Computed values

r2SCAN gives double perovskite Ca₃OsO₆ an elastic tensor component C46 of -3.7 GPa.

r2SCAN+rVV10 gives BaZnSn₂F₈ in P1̄ an elastic tensor component C44 of 15.0 GPa, an elastic tensor component C55 of 9.6 GPa, an elastic tensor component C66 of 19.4 GPa, an elastic tensor component C14 of 1.2 GPa, an elastic tensor component C15 of -11.9 GPa and an elastic tensor component C16 of 1.3 GPa.

r2SCAN gives Nb₃W₂Mo₂ in R3̄m an elastic tensor component C11 of 361 GPa, an elastic tensor component C12 of 175 GPa, an elastic tensor component C13 of 199 GPa, an elastic tensor component C33 of 333 GPa, an elastic tensor component C44 of 114 GPa and an elastic tensor component C14 of -28.0 GPa.

r2SCAN gives Ni₅In₃ in Cmmm an elastic tensor component C11 of 170 GPa, an elastic tensor component C12 of 137 GPa, an elastic tensor component C13 of 141 GPa, an elastic tensor component C22 of 208 GPa, an elastic tensor component C23 of 101 GPa and an elastic tensor component C33 of 212 GPa.

r2SCAN gives Ti4C3N in R-3m an elastic tensor component C11 of 553 GPa, an elastic tensor component C12 of 136 GPa, an elastic tensor component C13 of 128 GPa, an elastic tensor component C33 of 553 GPa, an elastic tensor component C44 of 211 GPa and an elastic tensor component C14 of 4.5 GPa.

r2SCAN gives V₃PtC in Pm3̄m an elastic tensor component C11 of 462 GPa, an elastic tensor component C12 of 107 GPa and an elastic tensor component C44 of 119 GPa.

r2SCAN+rVV10 predicts that Ca₂ZnSb₂ in Ibam has an elastic tensor component C11 of 72.0 GPa, an elastic tensor component C12 of 36.4 GPa, an elastic tensor component C13 of 31.7 GPa, an elastic tensor component C22 of 83.0 GPa, an elastic tensor component C23 of 24.8 GPa and an elastic tensor component C33 of 76.6 GPa.

r2SCAN+rVV10 predicts that InSnTe₃ in C2/m has an elastic tensor component C11 of 35.9 GPa, an elastic tensor component C12 of 26.5 GPa, an elastic tensor component C13 of -4.9 GPa, an elastic tensor component C22 of 93.2 GPa, an elastic tensor component C23 of 22.5 GPa and an elastic tensor component C33 of 20.3 GPa.

r2SCAN+U predicts that FeSnF₆ in P1̄ has an elastic tensor component C24 of 16.7 GPa, an elastic tensor component C25 of -1.5 GPa, an elastic tensor component C26 of -4.8 GPa, an elastic tensor component C34 of -1.9 GPa, an elastic tensor component C35 of 0.2 GPa and an elastic tensor component C36 of 0.0 GPa.

r2SCAN gives La2IrGa2 in C2/m an elastic tensor component C46 of 12.8 GPa.

r2SCAN gives Fe₃Co in Imma an elastic tensor component C11 of 283 GPa, an elastic tensor component C12 of 155 GPa, an elastic tensor component C13 of 145 GPa, an elastic tensor component C22 of 336 GPa, an elastic tensor component C23 of 90.3 GPa and an elastic tensor component C33 of 355 GPa.

r2SCAN+rVV10 gives La₄AsTe₂Se in P2/m an elastic tensor component C44 of 54.6 GPa, an elastic tensor component C55 of 54.4 GPa, an elastic tensor component C66 of 37.8 GPa, an elastic tensor component C15 of -25.1 GPa, an elastic tensor component C25 of 24.8 GPa and an elastic tensor component C35 of -0.3 GPa.